{"compound": "gaseous ReO2F", "system": "name: fluorodioxorhenium", "method": "binary-encounter-Bethe (BEB) theory on Hartree-Fock orbitals with an ωB97M-V threshold", "remark": "not checked against measurements; Hartree-Fock's electronic state may differ from DFT's", "total electron-impact ionization cross section Q_ion(100 eV) [Å²]": 7.33, "total electron-impact ionization cross section Q_ion(200 eV) [Å²]": 6.49, "total electron-impact ionization cross section Q_ion(500 eV) [Å²]": 4.16, "total electron-impact ionization cross section Q_ion(1000 eV) [Å²]": 2.62}
{"compound": "gaseous ScCl3(OH2)", "system": "name: aquatrichloroscandium", "method": "binary-encounter-Bethe (BEB) theory on Hartree-Fock orbitals with an ωB97M-V threshold", "remark": "not checked against measurements; Hartree-Fock's electronic state may differ from DFT's", "total electron-impact ionization cross section Q_ion(100 eV) [Å²]": 14.1, "total electron-impact ionization cross section Q_ion(200 eV) [Å²]": 11.1, "total electron-impact ionization cross section Q_ion(500 eV) [Å²]": 6.51, "total electron-impact ionization cross section Q_ion(1000 eV) [Å²]": 3.94}
{"compound": "gaseous Si(iBu)F3", "system": "name: trifluoro(isobutyl)silane", "method": "binary-encounter-Bethe (BEB) theory on Hartree-Fock orbitals with an ωB97M-V threshold", "remark": "not checked against measurements", "total electron-impact ionization cross section Q_ion(100 eV) [Å²]": 14.6, "total electron-impact ionization cross section Q_ion(200 eV) [Å²]": 12.3, "total electron-impact ionization cross section Q_ion(500 eV) [Å²]": 7.60, "total electron-impact ionization cross section Q_ion(1000 eV) [Å²]": 4.71}
{"compound": "gaseous MoO2Cl2(AsH3)", "system": "name: (arsine)dichlorodioxomolybdenum", "method": "binary-encounter-Bethe (BEB) theory on Hartree-Fock orbitals with an ωB97M-V threshold", "remark": "not checked against measurements; Hartree-Fock's electronic state may differ from DFT's", "total electron-impact ionization cross section Q_ion(100 eV) [Å²]": 15.9, "total electron-impact ionization cross section Q_ion(200 eV) [Å²]": 12.8, "total electron-impact ionization cross section Q_ion(500 eV) [Å²]": 7.63, "total electron-impact ionization cross section Q_ion(1000 eV) [Å²]": 4.65}
{"compound": "gaseous AlF2(NH2)", "system": "name: amidodifluoroaluminium", "method": "binary-encounter-Bethe (BEB) theory on Hartree-Fock orbitals with an ωB97M-V threshold", "remark": "not checked against measurements", "total electron-impact ionization cross section Q_ion(100 eV) [Å²]": 6.41, "total electron-impact ionization cross section Q_ion(200 eV) [Å²]": 5.60, "total electron-impact ionization cross section Q_ion(500 eV) [Å²]": 3.55, "total electron-impact ionization cross section Q_ion(1000 eV) [Å²]": 2.22}
{"compound": "gaseous PFCl2", "system": "name: dichlorofluorophosphine", "method": "binary-encounter-Bethe (BEB) theory on Hartree-Fock orbitals with an ωB97M-V threshold", "remark": "not checked against measurements", "total electron-impact ionization cross section Q_ion(100 eV) [Å²]": 9.28, "total electron-impact ionization cross section Q_ion(200 eV) [Å²]": 7.45, "total electron-impact ionization cross section Q_ion(500 eV) [Å²]": 4.41, "total electron-impact ionization cross section Q_ion(1000 eV) [Å²]": 2.69}
{"compound": "gaseous IrCl3(OH)", "system": "name: trichloro(hydroxo)iridium", "method": "binary-encounter-Bethe (BEB) theory on Hartree-Fock orbitals with an ωB97M-V threshold", "remark": "not checked against measurements; its ionization threshold is unsure; Hartree-Fock's electronic state may differ from DFT's", "total electron-impact ionization cross section Q_ion(100 eV) [Å²]": 14.2, "total electron-impact ionization cross section Q_ion(200 eV) [Å²]": 11.5, "total electron-impact ionization cross section Q_ion(500 eV) [Å²]": 6.89, "total electron-impact ionization cross section Q_ion(1000 eV) [Å²]": 4.21}
{"compound": "gaseous TaCl4(OH)", "system": "name: tetrachloro(hydroxo)tantalum", "method": "binary-encounter-Bethe (BEB) theory on Hartree-Fock orbitals with an ωB97M-V threshold", "remark": "not checked against measurements; Hartree-Fock's electronic state may differ from DFT's", "total electron-impact ionization cross section Q_ion(100 eV) [Å²]": 16.4, "total electron-impact ionization cross section Q_ion(200 eV) [Å²]": 13.1, "total electron-impact ionization cross section Q_ion(500 eV) [Å²]": 7.69, "total electron-impact ionization cross section Q_ion(1000 eV) [Å²]": 4.67}
{"compound": "gaseous NH2OH", "system": "name: hydroxylamine", "method": "binary-encounter-Bethe (BEB) theory on Hartree-Fock orbitals with an ωB97M-V threshold", "remark": "not checked against measurements", "total electron-impact ionization cross section Q_ion(100 eV) [Å²]": 4.45, "total electron-impact ionization cross section Q_ion(200 eV) [Å²]": 3.77, "total electron-impact ionization cross section Q_ion(500 eV) [Å²]": 2.33, "total electron-impact ionization cross section Q_ion(1000 eV) [Å²]": 1.44}
{"compound": "gaseous AlH2Cl", "system": "name: chlorodihydridoaluminium", "method": "binary-encounter-Bethe (BEB) theory on Hartree-Fock orbitals with an ωB97M-V threshold", "remark": "not checked against measurements", "total electron-impact ionization cross section Q_ion(100 eV) [Å²]": 6.50, "total electron-impact ionization cross section Q_ion(200 eV) [Å²]": 4.85, "total electron-impact ionization cross section Q_ion(500 eV) [Å²]": 2.70, "total electron-impact ionization cross section Q_ion(1000 eV) [Å²]": 1.60}
{"compound": "gaseous AlCl3(PMe3)", "system": "name: trichloro(trimethylphosphine)aluminium", "method": "binary-encounter-Bethe (BEB) theory on Hartree-Fock orbitals with an ωB97M-V threshold", "remark": "not checked against measurements", "total electron-impact ionization cross section Q_ion(100 eV) [Å²]": 22.2, "total electron-impact ionization cross section Q_ion(200 eV) [Å²]": 17.2, "total electron-impact ionization cross section Q_ion(500 eV) [Å²]": 9.86, "total electron-impact ionization cross section Q_ion(1000 eV) [Å²]": 5.91}
{"compound": "gaseous Al(iPr)Cl2", "system": "name: dichloro(isopropyl)aluminium", "method": "binary-encounter-Bethe (BEB) theory on Hartree-Fock orbitals with an ωB97M-V threshold", "remark": "not checked against measurements", "total electron-impact ionization cross section Q_ion(100 eV) [Å²]": 16.0, "total electron-impact ionization cross section Q_ion(200 eV) [Å²]": 12.5, "total electron-impact ionization cross section Q_ion(500 eV) [Å²]": 7.16, "total electron-impact ionization cross section Q_ion(1000 eV) [Å²]": 4.30}